Computed values

Q: What does r2SCAN give for Mg2CdS2Te (Cmc21)?
A: The average volume per atom is 26 Å^3/atom.

Task: estimate the BEEF-vdW result for AuCuIn2 (P-6m2).
Answer: average volume per atom 21 Å^3/atom